- amorphous indium gallium oxide with an atomic In:Ga ratio of 3:1, O atom (bonded to 3 In; to 4 In without the defect; 3.08 Å from the defect) at an O vacancy (charge 0; the missing O was bonded to 4 In; nearest metals In at 1.9 Å, In at 2.1 Å, In at 2.3 Å, In at 3.0 Å and Ga at 3.2 Å): r²SCAN (remark: not checked against measurements; a learned potential made the glass; it may ionize in a larger cell; with the core hole its sign may differ) initial-state contribution to the O 1s binding energy shift from the average over O atoms in the defect-free film -0.24 eV, change in the atom's initial-state O 1s binding energy on introducing the defect -0.09 eV